Compound & Space group & Case & Functional & Remark & Result \\
\hline
ordered HfS1.6Se0.4 & - & freestanding sheet & DFT-LDA & - & electron affinity 5.28 eV \\
orthorhombic lead cadmium telluride (Pb3CdTe4) & Cmmm, orthorhombic & thallium substituting for lead (site 2 of 2), substituted fraction x = 1/12 & HSE06 hybrid DFT & doubtful: it includes the strain energy of another functional's geometry & substitution energy 0.40 eV \\
trigonal Hf2TaC2N & P3m1, trigonal & - & DFT (PBEsol) & - & volume 11.6 Å³ per atom \\
triclinic ReSeTe & P-1, triclinic & freestanding sheet, 1 monolayer & HSEsol & - & calculated band gap 1.68 eV \\
tetragonal tantalum germanide (Ta3Ge2) & P4/mbm, tetragonal & (100) surface plane, film 13.6 angstroms in thickness & WC & doubtful: it includes the strain energy of another functional's geometry & surface energy 2.22 J/m² \\
yttrium nickel germanide (YNi2Ge) & - & slab model of the (10-10) surface, approximately 10 Å thick, indexed in the unit cell of the ordered structure & DFT-LDA & - & work function 3.27 eV \\
orthorhombic BaCu2InSe2S2 & Fmm2, orthorhombic & - & MACE-MPA-0 (machine-learned potential) & - & highest zone-centre vibration of the computed cell 295.1 cm⁻¹; energy of mixing from BaCu2InS4 and BaCu2InSe4 in the I-42m structure 4.502 meV/atom \\
Fe-Pt compound FePt2 & - & slab model of the (10-10) surface, about 15 Å thick, with osmium in place of the outermost iron & r2SCAN meta-GGA & - & work function 4.93 eV \\